First-principles data

Crystal & System & Method & Remark & out-of-plane IR intensity per cell [km/mol] \\
\hline
α-cristobalite SiO2(101) surface with 4.9 single silanol groups per nm² & band of the antisymmetric Hf-O stretch of O bonded to C and Hf (one mode per cell) at the reacting site after the step O-H* + Hf(OMe)4 → O-Hf(OMe)3* + MeOH, cell area 1.6 nm² & r2SCAN+rVV10 & not checked against measurements; the product may have lower forms; less sure, as it couples to atoms that were held & 3.6 \\